- bare (1-102)-oriented α-Al2O3 substrate, ordered monolayer of the sulfonic acid C8H18O3S (R-SO3H → RSO3* + H*, R = octyl, H* on a surface anion): optB88-vdW on rev-vdW-DF2 geometries (remark: not checked against measurements; a small difference, which magnifies errors) incremental reaction energy per added molecule (2.74 → 4.11 nm⁻², negative if exothermic) -4.7 eV
- adsorbate-free Ir(111) surface, ordered monolayer of the thiol C6H6S (R-SH → RS* + ½ H2, R = phenyl): r2SCAN+rVV10 on rev-vdW-DF2 geometries (remark: not checked against measurements; a thicker slab probably binds a little more strongly; a small difference, which magnifies errors) incremental reaction energy per added molecule (3.93 → 4.49 nm⁻², negative if exothermic) -0.5 eV, incremental reaction energy per added molecule (4.49 → 5.24 nm⁻², negative if exothermic) -1.1 eV
- adsorbate-free Pt(111) surface, ordered monolayer of C6H6O (R-OH → RO* + ½ H2, R = phenyl): optB88-vdW on rev-vdW-DF2 geometries (remark: not checked against measurements; a small difference, which magnifies errors) incremental reaction energy per added molecule (3.75 → 4.28 nm⁻², negative if exothermic) 1.1 eV, incremental reaction energy per added molecule (4.28 → 5.00 nm⁻², negative if exothermic) 0.3 eV
- bare rutile SnO2(110), ordered monolayer of the carboxylic acid C13H26O2 (R-COOH → RCOO* + H*, R = dodecyl, H* on a surface anion): BEEF-vdW on rev-vdW-DF2 geometries (remark: not checked against measurements; sensitive to the slab's thickness; a small difference, which magnifies errors) incremental reaction energy per added molecule (2.33 → 3.11 nm⁻², negative if exothermic) -1.9 eV
- adsorbate-free Co(0001) surface, ordered monolayer of the sulfonic acid C6H6O3S (R-SO3H → RSO3* + ½ H2, R = phenyl): optB88-vdW on rev-vdW-DF2 geometries (remark: not checked against measurements; a small difference, which magnifies errors) incremental reaction energy per added molecule (3.17 → 3.81 nm⁻², negative if exothermic) -1.9 eV, incremental reaction energy per added molecule (3.81 → 4.76 nm⁻², negative if exothermic) -2.0 eV
- bare Ru(10-10), ordered monolayer of the phosphonic acid C8H19O3P (R-PO(OH)2 → RPO3H* + ½ H2, R = octyl): BEEF-vdW on rev-vdW-DF2 geometries (remark: not checked against measurements; a small difference, which magnifies errors) incremental reaction energy per added molecule (3.49 → 4.36 nm⁻², negative if exothermic) -3.1 eV
- adsorbate-free Rh(111) surface, ordered monolayer of the alcohol C4H10O (R-OH → RO* + ½ H2, R = butyl): optB88-vdW on rev-vdW-DF2 geometries (remark: not checked against measurements; a small difference, which magnifies errors) incremental reaction energy per added molecule (4.02 → 4.60 nm⁻², negative if exothermic) -0.2 eV, incremental reaction energy per added molecule (4.60 → 5.36 nm⁻², negative if exothermic) -0.4 eV
- bare Re(0001), ordered monolayer of the amine C6H7N (R-NH2 → RNH2*, R = phenyl): optB88-vdW on rev-vdW-DF2 geometries (remark: not checked against measurements; a small difference, which magnifies errors; at one density or more, not every molecule is bonded to the surface; at one density or more, a ring has leant over, and binds through its carbons) incremental reaction energy per added molecule (3.81 → 4.36 nm⁻², negative if exothermic) -0.9 eV